{"formula": "rhombohedral KScO2 (11-20) surface", "sg": "R-3m", "case": "film 9.6 angstroms in thickness", "xc": "GGA-PBEsol", "electron affinity [eV]": 1.07}
{"formula": "CdZnTe2", "sg": "P3m1", "case": "(11-20) surface, 9.0 Å film", "xc": "GGA-PBE", "electron affinity [eV]": 3.69}
{"formula": "hexagonal lanthanum(III) oxide (0001) surface", "case": "film 6.0 angstroms in thickness", "xc": "GGA-PBE", "electron affinity [eV]": 1.30, "observed": "La2O3 (P-3m1): electron affinity 1.9 eV"}
{"formula": "orthorhombic Pb3Se2Te (001) surface", "sg": "Immm", "case": "film 13.2 angstroms in thickness", "xc": "GGA-PBEsol", "electron affinity [eV]": 3.89}
{"formula": "rhombohedral ordered Mg0.5Zn0.5O (10-10) surface", "sg": "R-3m", "case": "film 3.5 angstroms in thickness", "xc": "GGA-PBEsol", "electron affinity [eV]": 3.99}
{"formula": "MgO (magnesium monoxide)", "case": "(110) surface plane, film 7.5 angstroms in thickness", "xc": "GGA-PBE", "electron affinity [eV]": 2.75, "observed": "MgO (Fm-3m): electron affinity 0.85 eV"}
{"formula": "monoclinic PtSSe", "sg": "P2_1/m", "case": "ultrathin sheet, 2-layer", "xc": "PBE+rVV10L", "electron affinity [eV]": 4.69}
{"formula": "In5AlTe6", "case": "ultrathin sheet", "xc": "GGA-PBEsol", "remark": "doubtful", "electron affinity [eV]": 3.72}